Simulation summary

crystal; space group; case; theory; remark; result
Ge10Si5C; Pm, monoclinic; -; GFN1-xTB (tight binding); -; electronic density of states near the Fermi level (within about 0.4 eV) 0.123 states/eV per atom
Sb3Se4; R-3m, rhombohedral; neutral selenium monovacancy (6-fold site), 49-atom host supercell; rev-vdW-DF2; -; electronic density of states near the Fermi level (within about 0.4 eV) 0.252 states/eV per atom
indium gallium antimonide (InGaSb2); C222, orthorhombic; -; MS-PBEl; -; electronic density of states near the Fermi level (within about 0.4 eV) 0.424 states/eV per atom
Zr-Ni-Sn compound Zr4NiSn; P4/mcc, tetragonal; neutral tin monovacancy, 24-atom host supercell; DFT-PBEsol; -; electronic density of states near the Fermi level (within about 0.4 eV) 1.256 states/eV per atom
hafnium niobium carbide (HfNb2C3); P-3m1, trigonal; substitutional tungsten impurity at the niobium site, 1 of 8 replaced; hybrid DFT (HSE06); doubtful: the cell isn't fully relaxed; electronic density of states near the Fermi level (within about 0.4 eV) 0.244 states/eV per atom
Rh-Zn-Ga compound RhZn2Ga; P4/mmm, tetragonal; neutral zinc monovacancy, 32-atom host supercell; HSE03; -; electronic density of states near the Fermi level (within about 0.4 eV) 0.324 states/eV per atom
RuWNiCuAl4; Fmm2, orthorhombic; -; hybrid DFT (HSE06); -; electronic density of states near the Fermi level (within about 0.4 eV) 0.244 states/eV per atom
InAl3N3As; Pm; Ge substituting for As, 1 in 4; mTASK; -; electronic density of states near the Fermi level (within about 0.4 eV) 0.116 states/eV per atom
tin germanide (SnGe11); C222, orthorhombic; neutral germanium interstitial, 24-atom host supercell; DFT (r2SCAN); -; electronic density of states near the Fermi level (within about 0.4 eV) 0.272 states/eV per atom
Ca-Rh-In compound Ca2RhIn3; R-3m, rhombohedral; substitutional titanium impurity at the calcium site, 1 of 8 replaced; hybrid DFT (HSE06); -; "electronic density of states near the Fermi level (within about 0.4 eV) 0.407 states/eV per atom; electron spin polarization in an energy window around EF 2.09 %; maximum atom-resolved spin moment 1.756 μ_B"
Ti5Ge3N; P63/mcm, hexagonal; -; DFT-PBEsol; -; electronic density of states near the Fermi level (within about 0.4 eV) 0.578 states/eV per atom
Hf2TiNbSi8; Pm; neutral Si vacancy (site 4 of 8), 24-atom cell; hybrid DFT (HSE06); -; electronic density of states near the Fermi level (within about 0.4 eV) 0.239 states/eV per atom
tungsten indium oxide (WInO4); P21/c, monoclinic; substitutional sulfur impurity at the oxygen site (2-fold site), 1 of 16 replaced; DFT (r2SCAN); -; electronic density of states near the Fermi level (within about 0.4 eV) 0.338 states/eV per atom
La4InGa2; R-3m; Si substituting for In, 1 in 4; r2SCAN+SOC; -; electronic density of states near the Fermi level (within about 0.4 eV) 0.880 states/eV per atom
nickel silicide (Ni4Si); I4/m, tetragonal; -; LAK; -; electronic density of states near the Fermi level (within about 0.4 eV) 1.218 states/eV per atom
La-Ir compound La3Ir2; R-3, rhombohedral; substitutional strontium impurity at the lanthanum site (10-fold site), 11.1% Sr-doped; DFT-PBEsol; -; electronic density of states near the Fermi level (within about 0.4 eV) 0.691 states/eV per atom